Simulation summary

Task: estimate the PBE+rVV10L result for cubic potassium hexabromostannate(IV).
Answer: calculated VBM–CBM gap 1.19 eV

Measurements on SiO2 (amorphous, fused silica) find a band gap of 8.9 eV.
Q: What does PBE0 give for silicon(IV) oxide (SiO2) (space group I41/amd, #141)?
A: The calculated VBM–CBM gap is 8.90 eV.

Task: estimate the PW91 result for an ultrathin sheet of ordered SnGePI0.5Br0.5 (-0.75% in-plane biaxial strain).
Answer: calculated VBM–CBM gap 0.90 eV

Task: estimate the HSE06@PBE result for Al2 As3 Ga1 In3 P3 (space group Cm, #8) (uniaxial [001] strain of -3%).
Answer: calculated VBM–CBM gap 1.75 eV

Q: What does DFT (PBE) give for ordered Ba0.5Sr0.5Fe2Se3 (space group Amm2, #38) (spin-polarized, FM)?
A: The calculated VBM–CBM gap is 0.00 eV.

Task: estimate the DFT (PBE) result for LiCu3In2 (space group P-3m1).
Answer: calculated VBM–CBM gap 0.00 eV

Measurements on unstrained TiS2 (C6, P-3m1) find an optical gap of 0.7 eV (298 K, Ti1+xS2, x near 0).
Task: estimate the LDA (VWN) result for cubic TiS2 (space group Fd-3m) (+2.25% biaxial strain in the (001) plane).
Answer: calculated VBM–CBM gap 0.00 eV

Q: What does WC give for Ag1 W3 (space group Cmmm, #65)?
A: The calculated VBM–CBM gap is 0.00 eV.

Q: What does non-SCC DFTB+LJ (tight binding) give for a sheet of BN (+1.5% biaxial strain in its plane)?
A: The calculated VBM–CBM gap is 3.89 eV.

Q: What does DFT (PBEsol) give for Cd6 S3 Se2 Te1 (space group P3m1, #156)?
A: The calculated VBM–CBM gap is 0.00 eV.

Task: estimate the rev-vdW-DF2 result for Cl3 Ge1 I3 Tl2 (space group R3m, #160).
Answer: calculated VBM–CBM gap 0.00 eV

Q: What does DFT (r2SCAN) give for Ca2 O6 Sn1 Ti1 (space group Fm-3m, #225) (in the Sr2TiSnO6 lattice)?
A: The calculated VBM–CBM gap is 3.60 eV.